A neutral interstitial hydrogen atom (H_i) in Li2PtF6 (space group #136) (relative to the pure elements, supercell of 36 atoms) was studied in r²SCAN (remark: doubtful), where its defect formation energy equals 0.69 eV.
Within optB88-vdW, a neutral missing barium atom (v_Ba) (13-fold site) in Ba7Al4Ge9 (space group #42) (relative to the pure elements, supercell of 40 atoms) (remark: doubtful: it includes the strain energy of another functional's geometry) is found to have a defect formation energy of 2.56 eV.